Simulation summary

1. bare β-Ga2O3(010), surface Ga atom (bonded to 3 O, and to F of the adsorbate; 0.1 Å below the adsorbate-free surface's top heavy atom; Ga-O 1.80 to 1.88 Å, Ga-adsorbate F 1.89 Å) beside reacted HF (split into F (on Ga) and H (on O)), coverage 0.73 per nm²: r2SCAN ΔSCF on r2SCAN+rVV10 geometries (remark: its lab check passed, but had no case like this; the surface is metastable, as it has a lower form; other products may be lower) ΔEB(Ga 2p3/2) relative to the substrate line 1.07 eV, Ga 2p3/2 initial-state shift vs. the substrate line 0.79 eV, final-state (screening) contribution to the Ga 2p3/2 binding energy shift from the substrate line 0.28 eV
2. bare, unpassivated (10-10) GaN, surface Ga atom (bonded to 3 N, and to N of the adsorbate; level with the adsorbate-free surface's top heavy atom) beside intact adsorbed SiMe3(NMe2), 1.01 nm⁻² coverage: HSE06 ΔSCF on r2SCAN+rVV10 geometries (remark: its lab check passed, but had no case like this; at best metastable, as a reacted form is lower) ΔEB(Ga 2p3/2) relative to the substrate line 0.32 eV